r2SCAN-D4/SMD//B3LYP-D4 predicts that the aqueous cleavage of the Si-N bond of Si(NH2)2(OH)-N(SiH3)2 (a cluster model of silicon nitride) by HF2⁻ (3 further explicit waters, etchant at 1 mol/L, associative path) (remark: this method missed its lab check) has a Gibbs free energy of the fourth transition state (Si-N bond cleavage) relative to the separated reactants at 25 °C of 31.5 kJ mol⁻¹ and a Gibbs free energy of the product complex relative to the separated reactants at 25 °C of -59.5 kJ mol⁻¹. ωB97M-V/SMD//B3LYP-D4 gives Si nitride Si-N bond cleavage by HF2⁻ (Si(NH2)3-NHSi(NH2)3 cluster, aqueous phase) (3 additional explicit water molecules, 1 M etchant, associative mechanism) (remark: this method missed its lab check) a Gibbs free energy of the fourth transition state (Si-N bond cleavage) relative to the separated reactants at 25 °C of 9.9 kJ mol⁻¹ and a Gibbs free energy of the product complex relative to the separated reactants at 25 °C of -50.3 kJ mol⁻¹. DLPNO-CCSD(T)/CBS//B3LYP-D4 plus ωB97M-V/SMD solvation predicts that the aqueous cleavage of the Si-N bond of SiF3-NHSiH3 (a cluster model of silicon nitride) by two HF (3 further explicit waters, etchant at 1 mol/L, its parts already together, associative path) (remark: this method missed its lab check; no saddle was found, so a constrained structure stands in for it) has a Gibbs free energy of the fourth transition state (Si-N bond cleavage) relative to the separated reactants at 25 °C of -19.2 kJ mol⁻¹. ωB97M-V/SMD//B3LYP-D4 gives acidic Si–O hydrolysis (cluster: SiF3-OSi(OH)2F, model for: SiO2, etchant: aq. H3O⁺) (3 additional explicit water molecules, 1 M etchant, associative mechanism) (remark: this method missed its lab check; probably too high, as the hydronium must stay beside the bond) a Gibbs free energy of the fourth transition state (Si-O bond cleavage) relative to the separated reactants at 25 °C of 67.1 kJ mol⁻¹ and a Gibbs free energy of the product complex relative to the separated reactants at 25 °C of 52.3 kJ mol⁻¹. LC-ωPBE-D3(BJ)/SMD//B3LYP-D4 gives the NH3-induced splitting of the Si–N bond in a water-solvated silicon nitride cluster (Si(NH2)2F-NHSiH3) (3 additional explicit water molecules, 1 M etchant, associative mechanism) (remark: this method missed its lab check; in ωB97M-V/SMD it lies below a neighboring minimum, so is no barrier from that side) a Gibbs free energy of the fourth transition state (H transfer) relative to the separated reactants at 25 °C of 56.9 kJ mol⁻¹. r2SCAN-D4/SMD//B3LYP-D4 predicts that the aqueous cleavage of the Si-O bond of Si(OH)3-OGa(OH)2(H2O) (a cluster model of a silicate of Ga) by water (helped by H3PO4) (3 further explicit waters, etchant at 1 mol/L, associative path) (remark: this method missed its lab check; includes the metal's uptake of water; the metal may hold too few waters; forms with a further bridge, which can be much lower, were left out) has a Gibbs free energy of the fourth transition state (Si-O bond cleavage) relative to the separated reactants at 25 °C of 43.1 kJ mol⁻¹ and a Gibbs free energy of the product complex relative to the separated reactants at 25 °C of -16.3 kJ mol⁻¹. ωB97M-V/C-PCM//B3LYP-D4 predicts that the H3PO4-aided Si-N hydrolysis step in aqueous etching of hydrogen-rich nitride or polysilazane (cluster model SiH2(NH2)-NHSiH3) (3 additional explicit water molecules, 1 M etchant, associative mechanism) (remark: this method missed its lab check; in ωB97M-V/SMD it lies below a neighboring minimum, so is no barrier from that side) has a Gibbs free energy of the fourth transition state (H transfer) relative to the separated reactants at 25 °C of -28.7 kJ mol⁻¹. ωB97M-V/SMD//B3LYP-D4 gives the aqueous cleavage of the Si-N bond of Si(NHSiH3)(NH2)2-NHSiH3 (a cluster model of silicon nitride) by HF with H3O⁺ (3 further explicit waters, etchant at 1 mol/L, its parts already together, associative path) (remark: this method missed its lab check) a relative Gibbs energy of TS4 (2 H transfers, 25 °C, separated reactants taken as zero) of -53.6 kJ mol⁻¹, a free energy ΔG of the fourth reaction intermediate referenced to infinitely separated reactants (adduct, 25 °C) of -130.2 kJ mol⁻¹, a ΔG of TS5 (Si–N cleavage) vs. separated reactants at 25 °C of -93.2 kJ mol⁻¹ and a Gibbs free energy of the product complex relative to the separated reactants at 25 °C of -133.9 kJ mol⁻¹. r2SCAN-D4/SMD//B3LYP-D4 gives the reaction of the H2F3⁻ anion with SiF3–OSi(OH)3 (model compound for SiO2) that cleaves the Si–O linkage in water (3 additional explicit water molecules, 1 M etchant, associative mechanism) (remark: this method missed its lab check) a Gibbs energy ΔG of the fourth TS (silicon–oxygen bond cleavage and hydrogen transfer) relative to the separate reactants at 25 °C of -34.5 kJ mol⁻¹ and a Gibbs free energy of the product complex relative to the separated reactants at 25 °C of -70.8 kJ mol⁻¹. ωB97M-V/C-PCM//B3LYP-D4 gives Si nitride Si-N bond cleavage by NH2O⁻ (SiF3-NHSiH3 cluster, aqueous phase) (3 additional explicit water molecules, 1 M etchant, associative mechanism) (remark: this method missed its lab check; in ωB97M-V/SMD it lies below a neighboring minimum, so is no barrier from that side) a Gibbs free energy of the fourth transition state (H transfer) relative to the separated reactants at 25 °C of -41.8 kJ mol⁻¹ and a free energy ΔG at 25 °C of transition state 5 (transfer of hydrogen) relative to the free reactants of -56.4 kJ mol⁻¹. r2SCAN-D4/SMD//B3LYP-D4 gives the aqueous cleavage of the Si-N bond of SiF3-NHSi(OH)3 (a cluster model of silicon nitride) by HF2⁻ (3 further explicit waters, etchant at 1 mol/L, associative path) (remark: this method missed its lab check) a Gibbs energy ΔG of the fourth TS (silicon–nitrogen bond cleavage and hydrogen transfer) relative to the separate reactants at 25 °C of -46.7 kJ mol⁻¹ and a Gibbs free energy of the product complex relative to the separated reactants at 25 °C of -100.2 kJ mol⁻¹. ωB97M-V/C-PCM//B3LYP-D4 gives SiGe oxide etching by OH⁻(aq) (cluster SiF3-OGe(OH)3, Si-O bond broken) (3 additional explicit water molecules, 1 M etchant, associative mechanism) (remark: this method missed its lab check; the vibrations don't confirm a saddle) a Gibbs free energy of the fourth transition state (Si-O bond cleavage) relative to the separated reactants at 25 °C of -26.3 kJ mol⁻¹. ωB97M-V/C-PCM//B3LYP-D4 predicts that the aqueous oxidation of the Si-H bond of Si(NH2)3-H (a cluster model of hydrogen-rich nitride or polysilazane) by H2O2 (extra explicit H2O: 3, etchant: 1 mol/L, reaction type: multistep oxidation) (remark: this method missed its lab check; in ωB97M-V/SMD it lies below a neighboring minimum, so is no barrier from that side) has a relative Gibbs energy of TS4 (2 H transfers, 25 °C, separated reactants taken as zero) of 54.6 kJ mol⁻¹. ωB97M-V/C-PCM//B3LYP-D4 predicts that H3PO4-assisted hydrolysis of the Si–N bond in the silicon nitride cluster model Si(NH2)F2-NHSiH3 in aqueous solution (3 additional explicit water molecules, 1 M etchant, associative mechanism) (remark: this method missed its lab check; in ωB97M-V/SMD it lies below a neighboring minimum, so is no barrier from that side) has a Gibbs free energy of the fourth transition state (H transfer) relative to the separated reactants at 25 °C of -51.6 kJ mol⁻¹ and a Gibbs energy of the seventh transition state relative to the separated reactants (H transfer, 25 °C) of -40.4 kJ/mol. PBE0-D3(BJ)/SMD//B3LYP-D4 predicts that the attack of aqueous F⁻, accompanied by NH4⁺, on SiO2 (modeled by the Si(OH)F2-OSiH3 cluster) with rupture of the Si–O bond (1 M pre-complexed etchant, +3 explicit H2O, associative route) (remark: this method missed its lab check; the vibrations don't confirm a saddle) has a Gibbs free energy of the fourth transition state (Si-O bond cleavage) relative to the separated reactants at 25 °C of 42.8 kJ mol⁻¹. LC-ωPBE-D3(BJ)/SMD//B3LYP-D4 gives HF-assisted hydrolysis of the Si–N bond in the silicon nitride cluster model Si(NH2)2(OH)-NHSiH3 in aqueous solution (3 additional explicit water molecules, 1 M etchant, associative mechanism) (remark: this method missed its lab check) a Gibbs free energy of the fourth transition state (Si-N bond cleavage) relative to the separated reactants at 25 °C of -8.1 kJ mol⁻¹ and a Gibbs free energy of the product complex relative to the separated reactants at 25 °C of -78.5 kJ mol⁻¹. LC-ωPBE-D3(BJ)/SMD//B3LYP-D4 gives the reaction of Si(NH2)3–NHBH2 (model compound for SiBN) with HF and the H3O⁺ ion that cleaves the Si–N linkage in water (1 M pre-complexed etchant, +3 explicit H2O, associative route) (remark: this method missed its lab check) a relative Gibbs energy of TS4 (Si-F bond forming, 25 °C, separated reactants = 0) of -83.4 kJ mol⁻¹, a free energy ΔG of the fourth reaction intermediate referenced to infinitely separated reactants (adduct, 25 °C) of -167.5 kJ mol⁻¹, a Gibbs energy of the fifth transition state relative to the separated reactants (Si-N breaks and 2 H transfers, 25 °C) of -49.7 kJ/mol and a Gibbs free energy of the product complex relative to the separated reactants at 25 °C of -163.3 kJ mol⁻¹. ωB97M-V/SMD//B3LYP-D4 gives the aqueous cleavage of the Si-N bond of Si(NH2)2(OH)-NHSiH3 (a cluster model of silicon nitride) by water (helped by H2PO4⁻) (3 further explicit waters, etchant at 1 mol/L, associative path) (remark: this method missed its lab check; in ωB97M-V/SMD it lies below a neighboring minimum, so is no barrier from that side) a Gibbs free energy of the fourth transition state (H transfer) relative to the separated reactants at 25 °C of -20.8 kJ mol⁻¹. ωB97M-V/SMD//B3LYP-D4 predicts that the aqueous oxidation of the Si-P bond of SiH2(OH)-PH2 (a cluster model of phosphorus-doped silicon) by peracetic acid (extra explicit H2O: 3, etchant: 1 mol/L, reaction type: multistep oxidation) (remark: this method missed its lab check) has a relative Gibbs energy of TS4 (Si-O bond forming, 25 °C, separated reactants = 0) of -284.7 kJ mol⁻¹, a Gibbs energy of the fourth intermediate relative to the separated reactants (adduct after the oxidant has split, 25 °C) of -301.4 kJ/mol and a Gibbs free energy of the product complex relative to the separated reactants at 25 °C of -400.7 kJ mol⁻¹. r2SCAN-D4/SMD//B3LYP-D4 gives hydrolytic cleavage of the silicon–oxygen bond of the SiO2 model compound Si(OH)2F-OSiH3 facilitated by aqueous H3PO4 (3 additional explicit water molecules, 1 M etchant, associative mechanism) (remark: this method missed its lab check) a Gibbs free energy of the fourth transition state (Si-O bond cleavage) relative to the separated reactants at 25 °C of 45.6 kJ mol⁻¹ and a Gibbs free energy of the product complex relative to the separated reactants at 25 °C of 17.6 kJ mol⁻¹. ωB97M-V/SMD//B3LYP-D4 predicts that the aqueous cleavage of the Si-N bond of Si(NH2)3-NHSiH3 (a cluster model of silicon nitride) by HF with H3O⁺ (3 further explicit waters, etchant at 1 mol/L, its parts already together, associative path) (remark: this method missed its lab check; in ωB97M-V/SMD it lies below a neighboring minimum, so is no barrier from that side) has a Gibbs free energy of the fourth transition state (H transfer) relative to the separated reactants at 25 °C of -116.0 kJ mol⁻¹. PBE0-D3(BJ)/SMD//B3LYP-D4 predicts that the aqueous-phase reaction of SiF3-OH with water that breaks the Si–O bond (+3 explicit H2O, pure H2O, associative) (remark: this method missed its lab check) has a Gibbs free energy of the fourth transition state (Si-O bond cleavage) relative to the separated reactants at 25 °C of 23.0 kJ mol⁻¹ and a Gibbs free energy of the product complex relative to the separated reactants at 25 °C of 3.3 kJ mol⁻¹. ωB97M-V/SMD//B3LYP-D4 predicts that the aqueous cleavage of the Si-N bond of Si(NH2)2(OH)-NHSiH3 (a cluster model of silicon nitride) by H2SO4 (3 further explicit waters, etchant at 1 mol/L, its parts already together, associative path) (remark: this method missed its lab check; in ωB97M-V/SMD it lies below a neighboring minimum, so is no barrier from that side) has a Gibbs free energy of the fourth transition state (H transfer) relative to the separated reactants at 25 °C of -72.0 kJ mol⁻¹. ωB97M-V/C-PCM//B3LYP-D4 predicts that the Si-N bond-breaking reaction in wet etching of silicon nitride by aqueous HF plus H3O⁺ (cluster model Si(OH)3-NHSiF3) (1 M pre-complexed etchant, +3 explicit H2O, associative route) (remark: this method missed its lab check) has a Gibbs energy ΔG of the fourth TS (silicon–nitrogen bond cleavage and hydrogen transfer) relative to the separate reactants at 25 °C of 14.6 kJ mol⁻¹ and a Gibbs free energy of the product complex relative to the separated reactants at 25 °C of -28.7 kJ mol⁻¹. LC-ωPBE-D3(BJ)/SMD//B3LYP-D4 gives acidic Si–O hydrolysis (cluster: Si(OH)F2-OSiH3, model for: SiO2, etchant: aq. H3O⁺) (3 additional explicit water molecules, 1 M etchant, associative mechanism) (remark: this method missed its lab check; probably too high, as the hydronium must stay beside the bond) a Gibbs energy ΔG of the fourth TS (silicon–oxygen bond cleavage and hydrogen transfer) relative to the separate reactants at 25 °C of 73.9 kJ mol⁻¹ and a Gibbs free energy of the product complex relative to the separated reactants at 25 °C of 55.0 kJ mol⁻¹. ωB97M-V/C-PCM//B3LYP-D4 gives the reaction of the OH⁻ anion with GeF3–SnH3 (model compound for GeSn) that cleaves the Ge–Sn linkage in water (3 additional explicit water molecules, 1 M etchant, associative mechanism) (remark: this method missed its lab check) a Gibbs free energy of the fourth transition state (H transfer) relative to the separated reactants at 25 °C of 17.6 kJ mol⁻¹ and a Gibbs free energy of the product complex relative to the separated reactants at 25 °C of -75.7 kJ mol⁻¹. ωB97M-V/SMD//B3LYP-D4 predicts that the aqueous cleavage of the Si-N bond of Si(NH2)2(OH)-N(SiH3)2 (a cluster model of silicon nitride) by HF with H3O⁺ (3 further explicit waters, etchant at 1 mol/L, its parts already together, associative path) (remark: this method missed its lab check; in ωB97M-V/SMD it lies below a neighboring minimum, so is no barrier from that side) has a Gibbs free energy of the fourth transition state (H transfer) relative to the separated reactants at 25 °C of -90.5 kJ mol⁻¹. ωB97M-V/SMD//B3LYP-D4 gives the aqueous cleavage of the Si-N bond of Si(OSiH3)(NH2)2-NHSiH3 (a cluster model of silicon oxynitride) by HF (3 further explicit waters, etchant at 1 mol/L, associative path) (remark: this method missed its lab check) a Gibbs free energy of the fourth transition state (H transfer) relative to the separated reactants at 25 °C of -15.8 kJ mol⁻¹, a free energy ΔG of the fourth reaction intermediate referenced to infinitely separated reactants (adduct, 25 °C) of -26.0 kJ mol⁻¹, a ΔG of TS5 (Si–N cleavage) vs. separated reactants at 25 °C of -19.7 kJ mol⁻¹ and a Gibbs free energy of the product complex relative to the separated reactants at 25 °C of -96.5 kJ mol⁻¹. ωB97M-V/C-PCM//B3LYP-D4 predicts that the aqueous cleavage of the Hf-O bond of Hf(OH)3-OZr(OH)3 (a cluster model of doped or mixed HfO2) by H3PO4 (microsolvated by 3 extra waters, 1 mol/L etchant, metal binds the entering ligand first) (remark: this method missed its lab check; in ωB97M-V/SMD it lies below a neighboring minimum, so is no barrier from that side; includes the metal's uptake of water; the metal may hold too few waters; forms with a further bridge, which can be much lower, were left out) has a relative Gibbs energy of TS4 (2 H transfers, 25 °C, separated reactants taken as zero) of -129.3 kJ mol⁻¹ and a ΔG of TS5 (Hf–O cleavage) vs. separated reactants at 25 °C of -120.3 kJ mol⁻¹. LC-ωPBE-D3(BJ)/SMD//B3LYP-D4 gives H3PO4-assisted hydrolysis of the Si–N bond in the silicon nitride cluster model Si(NH2)3-NHSi(OH)3 in aqueous solution (3 additional explicit water molecules, 1 M etchant, associative mechanism) (remark: this method missed its lab check) a relative Gibbs energy of TS4 (Si-O bond forming, 25 °C, separated reactants = 0) of -48.3 kJ mol⁻¹, a free energy ΔG of the fourth reaction intermediate referenced to infinitely separated reactants (adduct, 25 °C) of -85.5 kJ mol⁻¹, a G(TS5) − G(separated reactants) at 25 °C for the step with 2 H transfers of -76.4 kJ mol⁻¹, a Gibbs energy change from the separated reactants to the fifth intermediate (adduct) at 25 °C of -116.3 kJ mol⁻¹, a G_rel of the 6th TS (Si–O bond scission, T = 25 °C, zero at separated reactants) of -39.9 kJ mol⁻¹ and a relative Gibbs energy of adduct IM6 at 25 °C (separated reactants = 0) of -78.1 kJ mol⁻¹. ωB97M-V/C-PCM//B3LYP-D4 predicts that the aqueous oxidation of the Ga-As bond of GaCl2(H2O)-AsH2 (a cluster model of GaAs) by Br2 (3 further explicit waters, etchant at 1 mol/L, multistep oxidation) (remark: this method missed its lab check; includes the metal's uptake of water; the metal may hold too few waters) has a Gibbs energy of the fourth transition state relative to the separated reactants (Ga-Br forms and As-Br breaks, 25 °C) of -91.6 kJ/mol, a Gibbs energy of the fourth intermediate relative to the separated reactants (with the bond whole and a new group other than water on the metal after the oxidant has split, 25 °C) of -98.5 kJ/mol, a Gibbs energy of the fifth intermediate relative to the separated reactants (with the bond whole and a new group other than water on the metal after the oxidant has split, 25 °C) of -120.1 kJ/mol, a Gibbs energy of the sixth transition state relative to the separated reactants (As-Br forms and H transfer, 25 °C) of -94.6 kJ/mol, a Gibbs energy of the sixth intermediate relative to the separated reactants (with the bond whole and a new group other than water on the metal after the oxidant has split, 25 °C) of -137.1 kJ/mol and a Gibbs energy of the seventh transition state relative to the separated reactants (Ga-As breaks, 25 °C) of -128.1 kJ/mol. PBE0-D3(BJ)/SMD//B3LYP-D4 gives the reaction of the HF2⁻ anion with GeCl3–OGeH3 (model compound for GeO2) that cleaves the Ge–O linkage in water (3 additional explicit water molecules, 1 M etchant, associative mechanism) (remark: this method missed its lab check) a Gibbs free energy of the fourth transition state (Ge-O bond cleavage) relative to the separated reactants at 25 °C of 29.1 kJ mol⁻¹ and a Gibbs free energy of the product complex relative to the separated reactants at 25 °C of -7.4 kJ mol⁻¹.